Simulation summary

Q: What does PBEsol give for Ir3Co4 in I4/mmm?
A: The transverse speed of sound in a polycrystal is 3.214 km/s and the elastic Debye temperature is 463.1 K.

Q: What does PBEsol give for Sc3RuAg2 in P4/mmm?
A: The volume is 18.1 Å³ per atom.

Q: What does HSE12s give for a Si dopant on an Al site in tetragonal Sr2FeAlO6 in P4/mmm (sublattice concentration 1/4) (remark: doubtful)?
A: The net spin moment of the cell is 15 μB.

Task: estimate the HSE06 result for a film with its surfaces parallel to the (11-20) planes of Ru2Co2NiAl5 (thickness ≈ 8 Å, indices referred to the ordered cell, Si substituted for the outermost Al).
Answer: calculated band gap 0.00 eV